scalar-relativistic r2SCAN run on isolated neutral Ar–Ni diatomic system, ΔE = E_pair − ΣE_atom, lowest electronic state identified (remark: not checked against measurements) finished: interatomic potential energy U(r) at r = 0.2 Å = 9516.8 eV, interatomic potential energy U(r) at r = 0.25 Å = 5929.1 eV, interatomic potential energy U(r) at r = 0.3 Å = 3830.1 eV, interatomic potential energy U(r) at r = 0.35 Å = 2564.4 eV, interatomic potential energy U(r) at r = 0.4 Å = 1788.2 eV, interatomic potential energy U(r) at r = 0.45 Å = 1296.6 eV
scalar-relativistic r2SCAN run on isolated neutral Cl–La diatomic system, ΔE = E_pair − ΣE_atom, lowest electronic state identified (remark: not checked against measurements) finished: interatomic potential energy U(r) at r = 0.25 Å = 9845.3 eV, interatomic potential energy U(r) at r = 0.3 Å = 6441.4 eV, interatomic potential energy U(r) at r = 0.35 Å = 4332.2 eV, interatomic potential energy U(r) at r = 0.4 Å = 3037.9 eV, interatomic potential energy U(r) at r = 0.45 Å = 2207.3 eV, interatomic potential energy U(r) at r = 0.5 Å = 1647.4 eV
scalar-relativistic MP2 run on isolated neutral P–Lu diatomic system, ΔE = E_pair − ΣE_atom, lowest electronic state identified (remark: not checked against measurements) finished: interatomic potential energy U(r) at r = 0.45 Å = 2088.4 eV, interatomic potential energy U(r) at r = 0.5 Å = 1506.0 eV, interatomic potential energy U(r) at r = 0.6 Å = 817.7 eV, interatomic potential energy U(r) at r = 0.7 Å = 479.4 eV, interatomic potential energy U(r) at r = 0.8 Å = 296.7 eV, interatomic potential energy U(r) at r = 0.9 Å = 187.8 eV
scalar-relativistic LDA run on isolated neutral Sc–I diatomic system, ΔE = E_pair − ΣE_atom, lowest electronic state identified (remark: not checked against measurements) finished: interatomic potential energy U(r) at r = 1.2 Å = 81.34 eV, interatomic potential energy U(r) at r = 1.3 Å = 55.01 eV, interatomic potential energy U(r) at r = 1.4 Å = 37.60 eV, interatomic potential energy U(r) at r = 1.5 Å = 25.10 eV, interatomic potential energy U(r) at r = 1.6 Å = 15.75 eV, interatomic potential energy U(r) at r = 1.8 Å = 4.647 eV